Calculated properties

Compound & Space group & Case & Method & Remark & Result \\
\hline
AlSeI & C2/m, #12 & As-on-Se substitution, 1 in 12 & HSE06+D3(BJ) & doubtful & net spin magnetic moment per cell 0.000 μ_B; maximum local spin moment 0.100 μ_B \\
grattarolaite (Fe₃PO₇) & - & neutral P on the Fe site, 33-atom cell & PBEsol & not the ground state & net spin magnetic moment per cell 38 μ_B; maximum local spin moment 3.988 μ_B \\
LaAgSeTe & R3̄m, #166 & Bi-on-Se substitution, 1 in 8 & WC & doubtful: the moment doesn't fit the electron count, so bands are partly filled on this k-mesh & net spin magnetic moment per cell 0.778 μ_B; maximum local spin moment 0.243 μ_B \\
LaYAl₂O₆ & Imm2, #44 & neutral missing Al atom, 40-atom cell & r2SCAN & - & net spin magnetic moment per cell 3 μ_B; maximum local spin moment 0.471 μ_B \\
Ag₄SiO₄ (silver orthosilicate) & P4₂/n, #86 & Cr-on-Si substitution, 1 in 4 & PBEsol & - & net spin magnetic moment per cell 2 μ_B; maximum local spin moment 1.232 μ_B \\
MgScCrS₄ & Imma, #74 & neutral Cr on the Mg site, 28-atom cell & optB88-vdW & - & net spin magnetic moment per cell 16 μ_B; maximum local spin moment 3.657 μ_B \\
Rb₅CoTeO₂ & P4/mmm, #123 & Ba-on-Rb substitution (10-fold site), 1 in 20 & DSH & doubtful & net spin magnetic moment per cell 9 μ_B \\
Ca2WO5 & C2 & Ag substituting for Ca, 1 in 8 & r2SCAN & - & net spin magnetic moment per cell 1 μ_B; maximum local spin moment 0.419 μ_B \\
MnN (manganese mononitride) & I4/mmm, #139 & P-on-N substitution, 1 in 16 & HSE06 & doubtful & net spin magnetic moment per cell 0.549 μ_B \\
Mn₂Cl₂BrI & Cm, #8 & In-on-Mn substitution (next to 3 Br and 3 Cl), 1 in 8 & rVV10 & doubtful: the moment doesn't fit the electron count, so bands are partly filled on this k-mesh & net spin magnetic moment per cell 4.667 μ_B; maximum local spin moment 4.440 μ_B \\
ordered Ga₀.₅Al₀.₅As & P3m1, #156 & Sn-on-Al substitution (site 3 of 3), 1 in 9 & LDA & doubtful & net spin magnetic moment per cell 0.000 μ_B; maximum local spin moment 0.000 μ_B \\
GaS (gallium(II) sulfide) & R3̄m, #166 & Ni-on-Ga substitution, 1 in 14 & rVV10 & - & net spin magnetic moment per cell 1 μ_B; maximum local spin moment 0.662 μ_B \\
In₁₅Ga₉Te₁₂As₂Se₁₀ & Cm, #8 & far pair & r2SCAN+D3(BJ) & doubtful & net spin magnetic moment per cell 0.444 μ_B; maximum local spin moment 0.057 μ_B \\
α-gallium oxide & R3̄c, #167 & Pd-on-Ga substitution, 1 in 16 & r2SCAN & - & net spin magnetic moment per cell 1 μ_B; maximum local spin moment 0.602 μ_B \\
P₂WO₈ & P1̄, #2 & H-on-O substitution (site 4 of 6), 1 in 32 & r2SCAN & - & net spin magnetic moment per cell 1 μ_B \\
NiRhF₆ & R3̄, #148 & Pt-on-Ni substitution, 1 in 4 & r2SCAN & - & net spin magnetic moment per cell 8 μ_B; maximum local spin moment 1.816 μ_B \\